Computed values

AlMnCrNb [F4̄3m] by r2SCAN -> Al 3p orbital occupancy per atom 2.5, centre of gravity of the occupied Al 3p states with respect to the Fermi energy -3.02 eV
InPtMg₃ [Pmmn] by r2SCAN -> Pt 5d orbital occupancy per atom 9.4, centre of gravity of the occupied Pt 5d states with respect to the Fermi energy -3.57 eV, In 5s orbital occupancy per atom 1.5, centre of gravity of the occupied In 5s states with respect to the Fermi energy -6.08 eV, In 5p orbital occupancy per atom 3.3, centre of gravity of the occupied In 5p states with respect to the Fermi energy -2.57 eV
PtAgCsF₆ [P312] by r2SCAN -> Cs 5p orbital occupancy per atom 6.0, occupied Cs 5p band centre relative to the VBM -6.15 eV, Ag 4d orbital occupancy per atom 9.9, occupied Ag 4d band centre relative to the VBM -0.58 eV, Pt 5d orbital occupancy per atom 7.4, occupied Pt 5d band centre relative to the VBM -3.56 eV
PtY₆Se₄ [Cmcm] by r2SCAN -> Y 4d orbital occupancy per atom 2.1, centre of gravity of the occupied Y 4d states with respect to the Fermi energy -2.98 eV, Pt 5d orbital occupancy per atom 8.9, centre of gravity of the occupied Pt 5d states with respect to the Fermi energy -3.45 eV, Se 4p orbital occupancy per atom 4.6, centre of gravity of the occupied Se 4p states with respect to the Fermi energy -5.04 eV
AgPt₂RhSc₄ [R3̄m] by r2SCAN -> Ag 4d orbital occupancy per atom 9.7, centre of gravity of the occupied Ag 4d states with respect to the Fermi energy -5.68 eV
AlHgCsF₆ [Imma] by r2SCAN -> F 2p orbital occupancy per atom 5.7, occupied F 2p band centre relative to the VBM -2.62 eV
PaRbAs₂O₆ [R3̄] by r2SCAN -> Rb 4p orbital occupancy per atom 6.0, occupied Rb 4p band centre relative to the VBM -9.93 eV, Pa 6d orbital occupancy per atom 1.6, occupied Pa 6d band centre relative to the VBM -3.55 eV, Pa 5f orbital occupancy per atom 1.5, occupied Pa 5f band centre relative to the VBM -2.33 eV
Ba2AlGe [P21/m] by r2SCAN -> Ge 4p orbital occupancy per atom 3.8, centre of gravity of the occupied Ge 4p states with respect to the Fermi energy -1.81 eV
ZnCuPdSr [R3m] by r2SCAN -> Pd 4d orbital occupancy per atom 9.6, centre of gravity of the occupied Pd 4d states with respect to the Fermi energy -3.10 eV, Cu 3d orbital occupancy per atom 9.8, centre of gravity of the occupied Cu 3d states with respect to the Fermi energy -2.92 eV, Zn 3d orbital occupancy per atom 10, centre of gravity of the occupied Zn 3d states with respect to the Fermi energy -7.33 eV
VOF2 [Cc] by r2SCAN+U -> V 3d orbital occupancy per atom 2.9, occupied V 3d band centre relative to the VBM -3.45 eV, O 2p orbital occupancy per atom 4.6, occupied O 2p band centre relative to the VBM -3.47 eV, F 2p orbital occupancy per atom 5.6, occupied F 2p band centre relative to the VBM -4.65 eV
SnZn₂K₄Ge [Amm2] by r2SCAN -> Sn 5p orbital occupancy per atom 4.1, occupied Sn 5p band centre relative to the VBM -1.22 eV, Ge 4s orbital occupancy per atom 1.7, occupied Ge 4s band centre relative to the VBM -7.66 eV, Ge 4p orbital occupancy per atom 4.0, occupied Ge 4p band centre relative to the VBM -1.35 eV
URb₂Se₂S₂ [Immm] by r2SCAN+rVV10 -> Rb 4p orbital occupancy per atom 6.0, occupied Rb 4p band centre relative to the VBM -10.52 eV, U 6d orbital occupancy per atom 2.9, U 5f orbital occupancy per atom 2.8, occupied U 5f band centre relative to the VBM -1.34 eV, Se 4p orbital occupancy per atom 4.5
ZrCuZnSn [Pmmm] by r2SCAN -> Zr 4d orbital occupancy per atom 3.6, centre of gravity of the occupied Zr 4d states with respect to the Fermi energy -2.13 eV, Cu 3d orbital occupancy per atom 9.7, centre of gravity of the occupied Cu 3d states with respect to the Fermi energy -2.94 eV, Zn 3d orbital occupancy per atom 9.9, centre of gravity of the occupied Zn 3d states with respect to the Fermi energy -7.46 eV
InPdSm [P6̄2m] by r2SCAN -> Sm 5d orbital occupancy per atom 2.1, centre of gravity of the occupied Sm 5d states with respect to the Fermi energy -2.19 eV, Pd 4d orbital occupancy per atom 9.3, centre of gravity of the occupied Pd 4d states with respect to the Fermi energy -3.26 eV, In 5s orbital occupancy per atom 1.1, centre of gravity of the occupied In 5s states with respect to the Fermi energy -5.69 eV
Au₂LaBaSb₂ [P6₃/mmc] by r2SCAN+rVV10 -> Ba 5p orbital occupancy per atom 6.0, centre of gravity of the occupied Ba 5p states with respect to the Fermi energy -13.89 eV, La 5d orbital occupancy per atom 2.2, centre of gravity of the occupied La 5d states with respect to the Fermi energy -2.67 eV, La 4f orbital occupancy per atom 0.2, centre of gravity of the occupied La 4f states with respect to the Fermi energy -2.31 eV
SnAl₄Zn₃Sr₂ [P4̄m2] by r2SCAN -> Sn 5p orbital occupancy per atom 3.1, centre of gravity of the occupied Sn 5p states with respect to the Fermi energy -3.62 eV
GaCuPtMn [F4̄3m] by r2SCAN -> Mn 3d orbital occupancy per atom 5.6, centre of gravity of the occupied Mn 3d states with respect to the Fermi energy -3.26 eV, Pt 5d orbital occupancy per atom 9.1, centre of gravity of the occupied Pt 5d states with respect to the Fermi energy -3.88 eV, Cu 3d orbital occupancy per atom 9.7, centre of gravity of the occupied Cu 3d states with respect to the Fermi energy -2.99 eV
TiTl₂F₆ [P3̄m1] by r2SCAN -> Tl 6s orbital occupancy per atom 1.9, occupied Tl 6s band centre relative to the VBM -1.25 eV, Tl 6p orbital occupancy per atom 0.4, occupied Tl 6p band centre relative to the VBM -3.06 eV, Ti 3d orbital occupancy per atom 1.7, occupied Ti 3d band centre relative to the VBM -3.77 eV
Bi₂MnZr₃Hf₃ [P6̄2m] by r2SCAN -> Hf 5d orbital occupancy per atom 3.1, centre of gravity of the occupied Hf 5d states with respect to the Fermi energy -1.78 eV, Zr 4d orbital occupancy per atom 3.2, centre of gravity of the occupied Zr 4d states with respect to the Fermi energy -1.74 eV, Mn 3d orbital occupancy per atom 5.7, centre of gravity of the occupied Mn 3d states with respect to the Fermi energy -2.53 eV
Zn₃Ti₂Zr₃ [Immm] by r2SCAN -> Zr 4d orbital occupancy per atom 3.5, centre of gravity of the occupied Zr 4d states with respect to the Fermi energy -1.56 eV, Ti 3d orbital occupancy per atom 2.9, centre of gravity of the occupied Ti 3d states with respect to the Fermi energy -1.15 eV, Zn 3d orbital occupancy per atom 9.9, centre of gravity of the occupied Zn 3d states with respect to the Fermi energy -7.20 eV
Al₃ScN₄ [Cm] by r2SCAN -> Sc 3d orbital occupancy per atom 1.4, occupied Sc 3d band centre relative to the VBM -1.73 eV, Al 3p orbital occupancy per atom 0.8, occupied Al 3p band centre relative to the VBM -2.74 eV, N 2p orbital occupancy per atom 4.5, occupied N 2p band centre relative to the VBM -1.89 eV
Sb3SeCl7 [Cm] by r2SCAN+rVV10 -> Sb 5s orbital occupancy per atom 1.9, occupied Sb 5s band centre relative to the VBM -7.45 eV, Sb 5p orbital occupancy per atom 2.1, Se 4p orbital occupancy per atom 4.4, occupied Se 4p band centre relative to the VBM -1.92 eV, Cl 3p orbital occupancy per atom 5.4
SnAl₄O₇ [Pmn2₁] by r2SCAN -> Al 3p orbital occupancy per atom 0.7, occupied Al 3p band centre relative to the VBM -4.12 eV, Sn 5s orbital occupancy per atom 1.6, occupied Sn 5s band centre relative to the VBM -3.40 eV, Sn 5p orbital occupancy per atom 1.0, occupied Sn 5p band centre relative to the VBM -2.65 eV
CrScLa₂S₆ [P2₁/c] by r2SCAN -> La 5d orbital occupancy per atom 1.7, La 4f orbital occupancy per atom 0.2, occupied La 4f band centre relative to the VBM -1.57 eV, Sc 3d orbital occupancy per atom 1.6, Cr 3d orbital occupancy per atom 4.7, occupied Cr 3d band centre relative to the VBM -2.11 eV
In₅Rh₄Ni [P4/mmm] by r2SCAN -> In 5p orbital occupancy per atom 2.1, centre of gravity of the occupied In 5p states with respect to the Fermi energy -4.22 eV
Al₃Ga₄PdLa₂ [P4̄m2] by r2SCAN -> La 5d orbital occupancy per atom 2.2, centre of gravity of the occupied La 5d states with respect to the Fermi energy -2.40 eV, La 4f orbital occupancy per atom 0.2, centre of gravity of the occupied La 4f states with respect to the Fermi energy -1.66 eV, Pd 4d orbital occupancy per atom 9.3, centre of gravity of the occupied Pd 4d states with respect to the Fermi energy -3.14 eV
RuNbTe [R3̄m] by r2SCAN+rVV10 -> Ru 4d orbital occupancy per atom 7.3, centre of gravity of the occupied Ru 4d states with respect to the Fermi energy -2.76 eV, Nb 4d orbital occupancy per atom 4.1, centre of gravity of the occupied Nb 4d states with respect to the Fermi energy -2.63 eV, Te 5s orbital occupancy per atom 1.7, centre of gravity of the occupied Te 5s states with respect to the Fermi energy -12.07 eV
Cr₂Th₂C₃ [C2/m] by r2SCAN -> Th 6d orbital occupancy per atom 2.6, Th 5f orbital occupancy per atom 0.6, centre of gravity of the occupied Th 5f states with respect to the Fermi energy -2.00 eV, Cr 3d orbital occupancy per atom 4.9, centre of gravity of the occupied Cr 3d states with respect to the Fermi energy -2.25 eV, C 2p orbital occupancy per atom 3.1
La6Co2In [Immm] by r2SCAN -> In 5s orbital occupancy per atom 1.2, centre of gravity of the occupied In 5s states with respect to the Fermi energy -5.41 eV, In 5p orbital occupancy per atom 2.1, centre of gravity of the occupied In 5p states with respect to the Fermi energy -1.38 eV
RuSr₃N₃ [Cmcm] by r2SCAN -> Ru 4d orbital occupancy per atom 6.5, occupied Ru 4d band centre relative to the VBM -3.72 eV, N 2p orbital occupancy per atom 4.4, occupied N 2p band centre relative to the VBM -3.63 eV
YIn3Br6 [P21/c] by r2SCAN+rVV10 -> Y 4d orbital occupancy per atom 1.7, In 5s orbital occupancy per atom 1.9, occupied In 5s band centre relative to the VBM -2.23 eV, In 5p orbital occupancy per atom 0.8, Br 4p orbital occupancy per atom 5.4, occupied Br 4p band centre relative to the VBM -2.37 eV
Ni₃CuK₄F₁₂ [I4/mmm] by r2SCAN+U -> F 2p orbital occupancy per atom 5.8, occupied F 2p band centre relative to the VBM -3.40 eV